DFT results

r2SCAN+rVV10 run on C2/c Y2SiO5(10-1) on F-43m BeS(111)B finished: work of separation per unit area = 1.75 J m⁻², closest atomic contact across the interface = 1.55 Å, dipole-induced potential shift at the interface = -2.86 eV
r2SCAN+rVV10 run on Zn(0001) on VSi2(11−21) (C40 structure) finished: interface separation energy = 1.82 J m⁻², effective work of adhesion min(W_sep, 2γ_metal) = 1.15 J m⁻², equilibrium wetting angle θeq = 0 °, interfacial spacing d = 1.93 Å
r2SCAN+rVV10 run on cubic TmMg (100)/tetragonal Ta₂Ni (211) junction finished: work of separation per unit area = 3.43 J m⁻², closest atomic contact across the interface = 2.61 Å, work function of the film minus that of the substrate = -1.41 eV
r2SCAN+rVV10 run on hexagonal Ti₂AlC (0001)/tetragonal pentavanadium trisilicide (101) junction finished: work of separation per unit area = 4.34 J m⁻², closest atomic contact across the interface = 2.49 Å, work function of the film minus that of the substrate = 0.47 eV
r2SCAN+rVV10 run on tungsten (110) coating on B-terminated scandium diboride (112̄1) finished: interface separation energy = 5.25 J m⁻², effective work of adhesion min(W_sep, 2γ_metal) = 5.25 J m⁻², equilibrium wetting angle θeq = 70 °, interfacial spacing d = 1.53 Å
r2SCAN+rVV10 run on tetragonal zirconia (001)/tetragonal silver hexafluorotantalate (001) junction finished: work of separation per unit area = 0.73 J m⁻², closest atomic contact across the interface = 2.22 Å, dipole-induced potential shift at the interface = 0.81 eV
r2SCAN+rVV10 run on cadmium (0001) coating on β-silicon nitride-type silicon nitride (0001) (remark: this method failed its lab check) finished: interface separation energy = 0.76 J m⁻², effective work of adhesion min(W_sep, 2γ_metal) = 0.76 J m⁻²
r2SCAN+rVV10 run on tetragonal hafnium oxide (100)/orthorhombic dicalcium aluminate (010) junction finished: work of separation per unit area = 2.09 J m⁻², closest atomic contact across the interface = 1.80 Å, dipole-induced potential shift at the interface = -0.15 eV